Q: What does ωB97X-D3(BJ) give for gaseous CFBr2⁺ (singlet, cation of: dibromofluoromethyl radical)?
A: The C-F internuclear distance is 1.269 Å, the distance from the carbon centre to a ligand bromine atom is 1.789 Å, the θ_Br-C-Br is 124 degrees and the Br-C-F bond angle is 118 degrees.

Q: What does ωB97X-D3(BJ) give for gaseous CFI⁻ (doublet, anion of: fluoroiodomethylene)?
A: The C-F internuclear distance is 1.359 Å, the C-I internuclear distance is 2.473 Å and the F-C-I bond angle is 102 degrees.

Task: estimate the ωB97X-D3(BJ) result for gaseous CFClI2⁻ (doublet, anion of: chlorofluorodiiodomethane).
Answer: C-F internuclear distance 1.347 Å, C-Cl internuclear distance 1.782 Å, shortest C–I bond length (central atom to ligand) 2.197 Å, maximum centre-to-ligand C–I distance 2.691 Å, Cl-C-F bond angle 107 degrees and minimum Cl-C-I angle 109 degrees

Task: estimate the ωB97X-D3(BJ) result for gaseous CFCl2⁻ (singlet, anion of: dichlorofluoromethyl radical).
Answer: C-F internuclear distance 1.380 Å, distance from the carbon centre to a ligand chlorine atom 1.931 Å, θ_Cl-C-Cl 102 degrees and Cl-C-F bond angle 101 degrees

Q: What does ωB97X-D3(BJ) give for gaseous CFI3 (name: fluorotriiodomethane)?
A: The C-F internuclear distance is 1.353 Å, the distance from the carbon centre to a ligand iodine atom is 2.124 Å, the minimum F-C-I angle is 108 degrees, the widest F–C–I angle is 109 degrees, the smallest I–C–I bond angle is 110 degrees and the ∠(I–C–I)_max is 111 degrees.

Q: What does ωB97X-D3(BJ) give for gaseous CF2Cl⁻ (singlet, anion of: chlorodifluoromethyl radical)?
A: The distance from the carbon centre to a ligand fluorine atom is 1.376 Å, the C-Cl internuclear distance is 2.153 Å, the Cl-C-F bond angle is 99 degrees and the θ_F-C-F is 101 degrees.

Q: What does PBE0-D3(BJ) give for gaseous CH2F2?
A: The bond length d(C–F) is 1.35 Å and the bond length d(C–H) is 1.09 Å.

Q: What does ωB97X-D3(BJ) give for the activated complex in the gas-phase reaction between HF and Si(OCH3)(OSiH3)3 yielding Si(OH)(OSiH3)3 and CH3F (singlet path; second reactant: a molecular model of a methoxy group; surface modeled: silica)?
A: The forming C–F bond length is 2.06 Å and the Mayer bond order of the incipient C···F bond is 0.33.

Q: What does ωB97X-D3(BJ) give for gaseous CFClI⁺ (singlet, cation of: chlorofluoroiodomethyl radical)?
A: The C-F internuclear distance is 1.272 Å, the C-Cl internuclear distance is 1.633 Å, the C-I internuclear distance is 1.995 Å, the Cl-C-F bond angle is 116 degrees, the Cl-C-I bond angle is 125 degrees and the F-C-I bond angle is 119 degrees.

Task: estimate the ωB97X-D3(BJ) result for gaseous CF3 (name: trifluoromethyl radical).
Answer: distance from the carbon centre to a ligand fluorine atom 1.320 Å and θ_F-C-F 111 degrees

Q: What does ωB97X-D3(BJ) give for gaseous CFCl2Br⁻ (doublet, anion of: bromodichlorofluoromethane)?
A: The C-F internuclear distance is 1.345 Å, the distance from the carbon centre to a ligand chlorine atom is 1.768 Å, the C-Br internuclear distance is 2.653 Å, the Br-C-Cl bond angle is 112 degrees, the Br-C-F bond angle is 104 degrees and the θ_Cl-C-Cl is 111 degrees.

Q: What does ωB97X-D3(BJ) give for gaseous CFBr3⁺ (doublet, rearranged, cation of: tribromofluoromethane)?
A: The C-F internuclear distance is 1.306 Å and the distance between the closest pair of carbon and bromine atoms is 1.865 Å.